{"formula": "coherently strained Si0.5Ge0.5 on (001) silicon", "case": "Ge atom (bonded to 1 Si at 2.41 Å and 2 Ge at 2.46 to 2.53 Å; 2.0 Å from the defect's centre; 2.0 Å into the Si0.5Ge0.5 from the interface) at a Si vacancy (charge -1; spin moment 1 μB; 0.7 Å into the Si0.5Ge0.5 from the interface) in a stack", "xc": "HSE06 ΔSCF", "remark": "atoms' shifts narrowly missed their lab check; one small model of the interface; the mean of any spin-split line", "ΔBE (Ge 2p, same atom, with defect minus without) [eV]": -0.80}
{"formula": "CH3C adsorbed on Ir(100)", "case": "1.19 nm² cell", "xc": "r2SCAN+rVV10//rev-vdW-DF2", "remark": "a forced packing, past saturation", "adsorbate formation energy averaged over the layer, 10.9 nm⁻², with chemical potentials set by CH4(g) and H2(g) [eV]": 1.66}
{"formula": "a-GaZnO (Ga:Zn = 1:1)", "case": "O atom (bonded to 1 Ga and 2 Zn; 3.98 Å from the defect) at an O vacancy (charge 0; the missing O was bonded to 2 Ga and 1 Zn; nearest metals Ga at 1.5 Å, Ga at 1.7 Å, Ga at 3.5 Å, Ga at 3.6 Å and Zn at 3.6 Å)", "xc": "HSE06 on r2SCAN geometries", "remark": "such values missed their lab check; a learned potential made the glass; includes a lasting rearrangement of the glass", "¹⁷O quadrupole coupling constant (C_Q) [MHz]": 5.46}
{"formula": "Y2O3 in non-crystalline form", "case": "reaction Y-O + H2 → Y-H + H-O of one molecule with one Y-O bond, at one 2.29 Å bond picked for a low transition state, with the attacked Y bonded to 6 O, and the leaving O to 3 Y at angles of 104° and 151° to the bond", "xc": "PBE0-D3(BJ) on r2SCAN+rVV10 geometries", "remark": "not checked against measurements; a learned potential made the glass; the search is unsure in glasses with a metal", "energy of the molecular precursor state relative to the gas-phase molecule plus the empty glass [eV]": 0.14}
{"formula": "Al(C2H5)Cp adsorbed on Al/Cu-terminated θ-CuAl2(101)", "xc": "rev-vdW-DF2", "remark": "this method missed its lab check", "energy of formation from Al(s), CH4(g) and H2(g) [eV]": 6.18}
{"formula": "clean Co(0001)", "case": "C atom (bonded to 2 N, and to Co of the surface) of intact adsorbed 1,3-dimethylimidazol-2-ylidene, coverage 1.19 per nm²", "xc": "RPBE ΔSCF on r2SCAN+rVV10 geometries", "remark": "its lab check passed, but had no case like this", "EB(C 1s) (EF = 0, calibrated to one experimental line) [eV]": 285.55}
{"formula": "TiAl3", "sg": "I4/mmm", "case": "interstitial I, most stable site, I takes a site of Al and pushes that atom out, I next to 4 Ti and 8 Al, host Al displaced off the lattice sites, I taken from I2 gas", "xc": "RPBE on rescaled r2SCAN geometries", "remark": "not checked against measurements; the lowest interstitial has a host atom off its site, which may take a high barrier to reach; a lower, broken-up form of the interstitial isn't counted", "heat of solution without zero-point correction [eV]": 5.17, "solution energy including r2SCAN zero-point energy [eV]": 5.19}
{"formula": "aqueous conversion of [WO2(H2SiO4)(H3SiO4)(OH)(H2O)]²⁻ (distorted octahedral, singlet, ligand bound by 2 O, protonated at O ×5) to [WO3(H3SiO4)2]²⁻ (trigonal bipyramidal, singlet, ligand bound by 2 O, protonated at O ×6)", "case": "balanced by liquid water; ligand, in any protonation state: silicate", "xc": "r2SCAN-D4/SMD//B3LYP-D4 with no outer waters", "remark": "not checked against measurements", "standard free energy change ΔG° at 25 °C [kJ/mol]": -1.3}